Calculated properties

MgTe (0 1 0) in Pmmn (7.0 Å thick layer) was studied in LAK, where its calculated E$_g$ equals 2.82 eV. Measurements on bulk MgTe (phase not stated) find a band gap of 3.6 eV.

Within HISS, a (110) slab of MnPtCuAl (with a thickness of about 11 Å) is found to have a calculated E$_g$ of 0.00 eV.